Calculated properties

GaTaO4(1 1 0) surface (C2/m, no. 12), film 10.8 angstroms in thickness
functional: HSE06 hybrid DFT
surface energy: 0.79 J/m²

CaFePN (P4/nmm), Cd substituting for Ca, 1 in 8
functional: HSE06 hybrid DFT
substitution energy: 3.80 eV

HfZrVS6 (P312, no. 149), sheet, 1 layer thick
functional: rVV10
cleavage energy: 0.41 J/m²

K2Fe2AlGaH12 (C2, no. 5)
functional: HSE06 hybrid DFT
remark: doubtful: it includes the strain energy of another functional's geometry
energy of mixing from KFeAlH6 and KFeGaH6 in the P312 structure: -0.169 meV/atom

Cu2HgGeSSe3 (Cm, no. 8), Cu-site Ag (AgCu), 1 in every 8 substituted
functional: optB88-vdW
remark: doubtful: it includes the strain energy of another functional's geometry
substitution energy: 0.26 eV

Mg3Y2CuAu (Amm2, no. 38)
functional: DFT-LDA
formation energy: -0.34 eV per atom

orthorhombic LaTiO3
functional: r2SCAN meta-GGA
density of states within about 0.4 eV of the Fermi level: 0.458 states/eV per atom

PtIn6 (P4/mmm, no. 123)
functional: r2SCAN meta-GGA
lattice constant a: 4.595 Å
lattice constant c: 8.111 Å

Ti2TaGe2(1 0 0) surface (P4/mbm, no. 127), film 10.2 angstroms in thickness
functional: r²SCAN+D3(BJ)-ATM
work function: 4.20 eV

LiCrBr4 (P2/m, no. 10)
functional: vdW-DF-C09
remark: without LO-TO splitting
highest zone-center phonon: 345 cm⁻¹

CaNi4Sn6 (I-42m)
functional: GAM
remark: doubtful: it includes the strain energy of another functional's geometry
formation energy: -0.18 eV per atom

BaCaCoN2 (C2/m), S substituting for N (5-fold site), 25% S
functional: MS1
density of states within about 0.4 eV of the Fermi level: 0.202 states/eV per atom
spin polarisation near the Fermi level: 10.13 %
net spin moment of the cell: 2.999 μB
largest spin moment on one atom: 1.076 μB

Mg2Sc2MnS6, (110) film, thickness ≈ 10 Å, indices referred to the ordered cell, Te substituted for the outermost S
functional: mBEEF
electron affinity: 4.36 eV

FeCo4Al3(1 1 0) surface (P4/mmm, no. 123), film 10.0 angstroms in thickness
functional: r2SCAN meta-GGA
remark: doubtful
work function: 4.86 eV

HfZrSe4I4 (P1, no. 1)
functional: vdW-DF
remark: doubtful: it includes the strain energy of another functional's geometry
formation energy: -1.05 eV per atom

Sr4Mg3Zn2(1 1 0) surface (C2/m, no. 12), film 17.0 angstroms in thickness
functional: SG4
work function: 2.52 eV